First-principles data

Task: estimate the DD-r²SCAN result for Ta on Hf's site next to interstitial H in HfZrO4 (Pc) (net spin 1 μB at charge -1 and 0 μB at charge -2, in a metastable form at charge -2) (remark: a lower electronic state was found; such barriers missed their lab check, and real ones can be far lower).
Answer: ΔEb for electron capture, q = -1 (classical, from potential energy curves along the configuration coordinate) 0.06 eV and Marcus electron-capture barrier, q = -1 0.06 eV

Q: What does transition-state theory on r²SCAN+rVV10 give for the etch step (*O)3Si(NH2) + HF(g) → (*O)3SiF + NH3(g) (HF replacing NH2) on α-cristobalite SiO2(101) with 4.9 × 10¹⁴ NH2 cm⁻² (A_cell = 1.63 nm²) (remark: this method missed its lab check on barriers; the surface is metastable, as it has a lower form)?
A: The decadic logarithm of the barrier-crossing frequency per vacant site in s⁻¹ from the gas at 1 Torr and 250 °C is -0.2, the decadic logarithm of the barrier-crossing frequency per vacant site in s⁻¹ from the gas at 1 Torr and 600 °C is 0.8, the log10 of the rate constant in s⁻¹ for reaction from the adsorbed state at 25 °C is -2.8, the log10 of the rate constant in s⁻¹ for reaction from the adsorbed state at 250 °C is 3.7 and the log10 of the rate constant in s⁻¹ for reaction from the adsorbed state at 600 °C is 7.1.

Task: estimate the PBEsol on r²SCAN geometries result for Sb migration by the vacancy mechanism in OsAl (Pm-3m) (on Os's site, paired with a vacancy of Os, rich limits set by the pure elements or spontaneous vacancies, ignoring other compounds) (remark: the same calculation in r2SCAN missed its lab check; an upper bound; diffusion in real samples may be far faster).
Answer: activation energy for diffusion including vacancy formation in the osmium-rich limit 4.34 eV and activation energy for diffusion including vacancy formation in the aluminum-rich limit 3.63 eV

Task: estimate the LAK on r²SCAN geometries result for an In atom (neighbours O at 2.14, 2.17, 2.23, 2.31 and 2.34 Å; H at 1.81 Å; nearest metal Zn at 2.75 Å; 1.81 Å from the defect) at interstitial H (charge -1; as H on metal; nearest metals In at 1.8 Å, Zn at 1.8 Å, Zn at 2.8 Å, Zn at 2.9 Å and Zn at 3.0 Å) in a-In-Zn-O (cation ratio In:Zn = 1:5) (remark: such values missed their lab check, which had only other elements; a learned potential made the glass; usually not the lowest form at this charge).
Answer: ¹¹⁵In quadrupolar coupling constant C_Q 165 MHz and electric field gradient asymmetry parameter 0.78

Task: estimate the r²SCAN result for an O atom (bonded to 3 Ga at 1.84 to 1.99 Å) in amorphous Ga-Zn oxide (Ga:Zn = 5:1) (defect-free, quenched sample 7) (remark: such values missed their lab check; a learned potential made the glass).
Answer: C_Q(¹⁷O) 5.19 MHz and electric field gradient asymmetry parameter 0.14

Q: What does HSE06 on r²SCAN+rVV10 geometries give for a free-standing (100) slab of polar orthorhombic (Pca21) ZrO2 with 6 cation layers (polar axis ∥ c, 2 O_ads (peroxide)/26 Å² on each face) (remark: not checked against measurements; the bare film is only metastable)?
A: The energy change on O2 uptake by the bare film to form peroxide, per oxygen atom added (negative if favored) is 0.508 eV and the ionisation energy minus that of the adsorbate-free film (taken from the bulk valence band edge, mean of both sides) is 1.34 eV.

Q: What does r²SCAN+rVV10 give for the reaction HCl(g) → HCl(surface, split or whole) on reconstructed hydroxylated tetragonal SrTiO3(001), SrO-terminated, with OH bridging two Sr and lattice OH, after adsorbing 3.3 HCl per nm² (1.21 nm² slab cell) (remark: not checked against measurements; a rebuilt layer, which a real surface needn't reach)?
A: The average reaction energy from zero to this coverage is -1.97 eV and the mean ΔE_rxn from 1.7 nm⁻² up to this coverage is -1.83 eV.

Q: What does detailed balance with unit sticking on rev-vdW-DF2 give for Al(N(CH3)2)2F adsorbed on Al-terminated D023-ZrAl3(110) (remark: this method missed its lab check on binding energies)?
A: The desorption rate constant at 200 °C, log10(k/s⁻¹) is -12.4, the desorption rate constant at 300 °C, log10(k/s⁻¹) is -6.8 and the desorption rate constant at 400 °C, log10(k/s⁻¹) is -2.9.

Task: estimate the DD-RSH-CAM result for a Ru substitutional on Ga (RuGa) in AlAs8Ga7 (No. 216) (ordered alloy, Wyckoff position 4a, coordinated by 4 As at an average distance of 2.46 Å).
Answer: nearest-neighbour distance dNN of Ru (neighbour: As), charge +1 2.35 Å, Ru displacement from the ideal lattice site, charge state +1 0.06 Å, nearest-neighbour distance dNN of Ru (neighbour: As), charge 0 2.36 Å, Ru displacement from the ideal lattice site, charge state 0 0.03 Å, nearest-neighbour distance dNN of Ru (neighbour: As), charge -1 2.35 Å and Ru displacement from the ideal lattice site, charge state -1 0.19 Å

Task: estimate the harmonic transition-state theory on RPBE//rev-vdW-DF2 result for the reaction Ru(Me-amd)2(CO)2* → Ru(CH3NC(CH3)NCH2)(Me-amd)(CO)2* + H* on Ru(0001) precovered with 7.5 O per nm² (1.59 nm² cell, Me-amd: N,N'-dimethylacetamidinate) (remark: may be too fast, as any rise to the separated fragments isn't counted; the reactant is unbound in this method, so this means little).
Answer: decadic logarithm of the forward rate coefficient in s⁻¹ at 200 °C 8.4, decadic logarithm of the forward rate coefficient in s⁻¹ at 300 °C 9.2 and decadic logarithm of the forward rate coefficient in s⁻¹ at 400 °C 9.7

Q: What does G0W0@ωB97X-D3(BJ)//ωB97X-D3(BJ) give for gaseous N2H4 (name: hydrazine) (remark: not checked against measurements)?
A: The EB of occupied level 4 (numbered from the HOMO, degenerate levels grouped) is 24.7 eV and the EB of occupied level 5 (numbered from the HOMO, degenerate levels grouped) is 29.9 eV.

Q: What does r²SCAN+rVV10 give for a surface O atom (bonded to Hf, and to Hf of the adsorbate; 0.1 Å below the adsorbate-free surface's top heavy atom) beside the adsorbed product of the step O-H* + O-Hf(C5H5)(NMe2)2* → (O)2Hf(C5H5)(NMe2)* + HNMe2 (earlier: HfCp(NMe2)3 binds at O-H and loses NMe2 as HNMe2) on amorphous HfO2 with 6.7 OH per nm² (coverage 0.84 per nm²) (remark: one small patch, and a learned potential made the glass; the product may have lower forms)?
A: The O–Hf bond length is 2.01 Å and the r(O_surf–Hf_ads) is 1.92 Å.